compound, space group, system, functional, remark, formation energy [eV per atom]
RbKBr2F2, Cmme, (2+2) SL, TM, doubtful: it includes the strain energy of another functional's geometry, -1.9
CoCr2B2, Immm, -, MACE-MPA-0 (machine-learned potential), -, -0.4